First-principles data

## bare monoclinic HfO2(-111), reaction Si2Cl6 → SiCl3* + SiCl3* (dissociative adsorption; SiCl3 = trichlorosilyl), 1.31 nm² cell
HSE06-D3(BJ)//r²SCAN+rVV10 results
computed thin-slab band gap including surface states before the reaction: 5.62 eV
E_HOMO (slab, vs. vacuum, before reaction): -7.55 eV
energy of the slab's lowest unoccupied state relative to the vacuum level before reaction: -1.94 eV
computed HOMO–LUMO gap of the thin slab after reaction (including surface states, any gaseous by-product removed): 1.15 eV
E_HOMO (slab, vs. vacuum, after reaction, any gas product removed): -3.19 eV
vacuum-aligned lowest empty level of the slab after reaction and purge of any gaseous product: -2.04 eV

## gaseous InFCl2, name: dichlorofluoroindium
binary-encounter-Bethe (BEB) theory on Hartree-Fock orbitals with an ωB97M-V threshold results
remark: this method missed its lab check
peak value of the total electron ionisation cross-section Q_ion: 9.99 Å²

## gas-phase ligand exchange Ni(CH2CHCH2)Cp + SiF4 → NiCpF + SiF3CH2CHCH2
PW6B95-D3(BJ)//ωB97X-D3(BJ) results
remark: not checked against measurements; spin-contaminated
relative enthalpy ΔH of the singlet TS in step 2 of 2 at 298 K (separated reactants as zero): 110.5 kJ mol⁻¹

## IGZO [P2/m], Zn–W complex (Zn_{Ga}–W_{In}), Ga and Zn ordered in rows, charge +1, spin 1/2, on the In site with 6 O at a mean 2.19 Å, about C1 symmetry, nucleus: In with 6 O at 2.14 to 2.31 Å, 3.34 Å from the atom with the most spin, mean of 2 alike
PBEsol on HSE06 geometries results
e²Qq/h of ¹¹⁵In: 215 MHz
atomic spin population (Voronoi partitioning): 0.025 electrons

## hydroxylated α-cristobalite SiO2(101) (single silanols, 4.9 OH/nm²), surface O atom (bonded to Si, and to Zr of the adsorbate; 0.4 Å below the adsorbate-free surface's top heavy atom) beside the adsorbed product of the step O-Zr(NEtMe)3* + O3 → O-Zr(NEtMe)2(NMeCHMe-OOOH)* (earlier: Zr(NEtMe)4 binds at O-H and loses NEtMe as HNEtMe), surface coverage 0.61 nm⁻²
PBEsol ΔSCF on r²SCAN+rVV10 geometries results
remark: its lab check passed, but had no case like this; the product may have lower forms
O 1s core-level binding energy (CLBE, from the surface's pre-adsorption vacuum level, aligned to one measured peak): 536.15 eV
O 1s chemical shift referenced to the substrate's own O 1s line: -1.79 eV

## vacant O site near the interface of (001)-oriented monoclinic HfO2 on amorphous SiO2, 6.0 Å into the amorphous SiO2 from interface 1, total charge 0, reaction: Si-Si + HCl → Si-Cl + H-Si
RPBE results
remark: one path at one site in one model; the reactants have a lower arrangement; not checked against measurements
forward reaction barrier: 1.25 eV
energy of reaction (final minus initial state): -0.54 eV

## m-ZrO2 (-111) slab in vacuum (P21/c, 6 cation layers), unpassivated, 1 Sn on Zr sites per 44 Å² surface cell, dopants in the subsurface cation layer
r²SCAN+rVV10 results
remark: not checked against measurements
average bond-vector distortion on doping, cation layer 1 counted from the dopant side: 0.03 Å
average bond-vector distortion on doping, cation layer 2 counted from the dopant side: 0.05 Å
average bond-vector distortion on doping, cation layer 3 counted from the dopant side: 0.01 Å
average bond-vector distortion on doping, cation layer 4 counted from the dopant side: 0.01 Å
average bond-vector distortion on doping, cation layer 5 counted from the dopant side: 0.00 Å
average bond-vector distortion on doping, cation layer 6 counted from the dopant side: 0.00 Å

## nickel [Fm-3m], free-standing (110) slab, 0.73 nm thick,, thickness of 6 atomic planes
r²SCAN on rescaled PBEsol geometries results
maximum atomic magnetic moment: 0.86 μB
algebraically smallest magnetic moment on any atom (largest moment defined as positive): 0.67 μB
net magnetic moment per 6-atom cell (sum of atomic moments): 4.48 μB

## anatase titania, N–N complex (N_{O}–N_{O}), charge +1, spin 1/2, about Cs symmetry, nucleus: Ti with 4 O at 1.88 to 1.93 Å and 2 N at 1.93 to 2.09 Å, 2.09 Å from the atom with the most spin
r²SCAN on HSE06 geometries results
remark: hardly checked against measurements for such a metal; this charge is never the stable one; much of the isotropic part may be the PAW potential's error; the orbital term is left out, and may be large; in a test radical the isotropic part was over 25% off the all-electron value
isotropic hyperfine parameter a for ⁴⁷Ti: 3.94 MHz

## Y/H co-doped ZrO2 (antipolar o-phase, Pbca, 6.25% Y on cation sites, 3.12% H on anion sites), stress-free, Zr30Y2O62H2 SQS supercell, one configuration
r²SCAN+rVV10 results
Bader charge of Y (average): 2.22 e
Bader charge of Zr (average): 2.68 e
Bader charge of O (average): -1.35 e
Bader charge of H (average): -0.66 e

## amorphous Si3N4 with 4.3 NH2 and 4.3 NH per nm², etch step (*N)3Si(NH2) + HF(g) + HF(g) → (*N)3SiF + HF(g) + NH3(g) (HF replacing NH2, with a second HF as the proton's relay), at a site where one Si atom starts bonded to N at 1.73, N at 1.73, N at 1.79, N at 1.79 Å, 1.16 nm² cell
transition-state theory on rev-vdW-DF2//r²SCAN+rVV10 results
remark: r2SCAN+rVV10 missed its lab check on barriers; a higher saddle may lie on the way; its edge-sharing tetrahedra may be unusually reactive; one patch of a glass that a learned potential made; one site of one small amorphous model; the saddle covers only a later part of the step; the surface is metastable, as it has a lower form
log10 of the kinetic constant in s⁻¹ for the adsorbed molecule passing over the barrier at 25 °C: -0.5
log10 of the kinetic constant in s⁻¹ for the adsorbed molecule passing over the barrier at 250 °C: 5.0
log10 of the kinetic constant in s⁻¹ for the adsorbed molecule passing over the barrier at 600 °C: 7.9

## amorphous oxide with a metal composition of In:Ga:Zn = 1:1:4, O atom (bonded to 2 In and 2 Zn; 3.34 Å from the defect) at an O vacancy holding one H (charge +1; as H on metal; the missing O was bonded to 1 In and 3 Zn; nearest metals Zn at 1.8 Å, Zn at 1.8 Å, Zn at 2.0 Å, In at 2.4 Å and Ga at 3.6 Å)
DFT-r2SCAN results
remark: such values missed their lab check; a learned potential made the glass
¹⁷O quadrupole coupling C_Q (eQV_zz/h): -1.76 MHz
quadrupolar asymmetry parameter η_Q: 0.44

## amorphous ternary oxide containing indium and zinc in a mole ratio of 1 to 2, Zn atom (bonded to 3 O; to 4 O without the defect; 2.46 Å from the defect) at an O vacancy (charge 0; the missing O was bonded to 5 Zn; nearest metals Zn at 1.7 Å, Zn at 1.8 Å, Zn at 2.0 Å, Zn at 2.1 Å and Zn at 2.5 Å)
LAK on r²SCAN geometries results
remark: such values missed their lab check; a learned potential made the glass; it may ionize in a larger cell
nuclear quadrupole coupling constant C_Q of ⁶⁷Zn: 54.3 MHz

## amorphous oxide with a metal composition of In:Ga:Zn = 5:1:3, O atom (bonded to 3 In; 3.60 Å from the defect) at an O vacancy (charge 0; the missing O was bonded to 2 In, 1 Ga and 1 Zn; nearest metals In at 1.7 Å, In at 1.9 Å, Zn at 2.6 Å, Ga at 3.2 Å and Ga at 3.3 Å)
DFT-r2SCAN results
remark: such values missed their lab check; a learned potential made the glass
¹⁷O quadrupole coupling C_Q (eQV_zz/h): 5.12 MHz
quadrupolar asymmetry parameter η_Q: 0.28

## baddeleyite (zirconium oxide), Au replacing Zr (Au_{Zr}), total magnetic moment 1 μB for q = -4 and 0 μB for q = -5
HISS results
remark: it has rearranged away from the named sites; one charge is never the lowest (negative U); an unsure charge correction; the host also self-traps holes; such barriers missed their lab check, and real ones can be far lower
Marcus activation energy for hole capture by the defect in charge state -5: 2.02 eV

## uncovered Mo(110) substrate, one impact of a neutral 25 eV Xe atom, θ_i = 0° from the normal, aim point 0.1 Å off the topmost Mo, impact parameter b = 0.10 Å (top Mo) and 1.47 Å (Mo, 2.1 Å deep), T_slab = 0 K, at peak projectile force F_max
PBEsol on r²SCAN geometries results
remark: not checked against measurements; one trajectory, not a mean
potential energy referenced to the undisturbed surface and a distant projectile: 11.03 eV

## Si(100)-(2×1), with one Cl on each dimer atom, C atom (in C4H11O3P; bonded to 2 H and 2 C; C-C 1.52 to 1.53 Å) of reacted BuPO3H2 (bonded to the surface, from which Cl came loose), coverage 0.42 per nm²
r²SCAN+rVV10 results
remark: other products may be lower
d_C-H: 1.10 Å
vertical position with respect to the top non-H surface atom prior to adsorption: 2.9 Å

## polar orthorhombic (Pca21) ZrO2 with Sc on 6.25% of the cation sites and W on 3.12% of the cation sites, stress-free, one quasi-random Zr29Sc2WO64 cell
r²SCAN+rVV10 results
remark: not checked against measurements
a-axis lattice constant: 5.265 Å
b-axis length: 5.048 Å
cell length c: 5.076 Å

## aluminum arsenide [F-43m], Be_Al substitutional defect in the Al core of a 60° full dislocation, Burgers vector 1/2⟨110⟩, line along ⟨110⟩, glide plane (111), core structure: glide set, with a 5/7 ring and a single period, one defect per 16.1 Å of line
HSE06 on r²SCAN geometries results
remark: the same calculation in r2SCAN missed its lab check in Si; includes the potential of a charged line, which depends on the cell
E_b to the dislocation (q = -1, E_b > 0 attractive): 0.47 eV

## Pt(CH2CHCH2)2 + CH3CH2I → Pt(CH2CHCH2)2(C2H5)I (gas phase, oxidative addition)
r²SCAN-D4//ωB97X-D3(BJ) results
remark: the same calculation in ωB97M-V missed its lab check on activation energies; backside and radical paths weren't searched
singlet TS enthalpy relative to isolated reactants (T = 298 K): 113.6 kJ mol⁻¹

## coherent epitaxial film of Al0.25Ga0.75N on the (0001) surface of GaN, N atom (bonded to 1 Al at 1.90 Å and 3 Ga at 1.94 to 1.97 Å; 3.2 Å from the defect's centre; 1.6 Å into the Al0.25Ga0.75N from the interface at the N face (000-1) of GaN) at an N vacancy (charge +1; 1.6 Å into the Al0.25Ga0.75N from the interface at the N face (000-1) of GaN) in a stack
r²SCAN ΔSCF on HSE06 geometries results
remark: atoms' shifts narrowly missed their lab check; one small model of the interface; the alloy is an ordered stand-in
N 1s BE shift vs. the same atom without the defect: 0.39 eV

## Y-O bond breaking by HF2⁻(aq) in Y2O3 modeled as an YF2(H2O)-OY(OH)2(H2O) cluster, 3 additional explicit waters, etchant concentration 1 mol/L, via initial coordination of the entering group to the metal
r²SCAN-D4/SMD//B3LYP-D4 results
remark: this method missed its lab check; includes the metal's uptake of water; the metal may hold too few waters; forms with a further bridge, which can be much lower, were left out
ΔG of TS2 vs. separated reactants (Y–F formation, 25 °C): -105.2 kJ mol⁻¹

## barium-doped Hf0.5Zr0.5O2 in the polar Pca2_1 phase, Ba on 6.25% of cation sites with compensating V_O on 3.12% of O sites, (001) thin film, 0% epitaxial strain, one Hf15Zr15Ba2O62 SQS supercell, lowest unconstrained path found for ferroelectric switching of 32 f.u.
r²SCAN+rVV10 results
volume per cation at the transition state: 34.03 Å³
computed bandgap energy (at the transition state): 4.34 eV

## Zn(C6H6NO6)(H2O)2⁻ (aq), distorted octahedral, singlet, ligand bound by 1 amine N and 3 carboxyl O; ligand, in any protonation state: nitrilotriacetate
B3LYP-D4/C-PCM with no outer waters results
O-H bond distance (most positive H): 0.971 Å
zero-point vibrational energy: 471.7 kJ mol⁻¹
coordination number of Zn: 6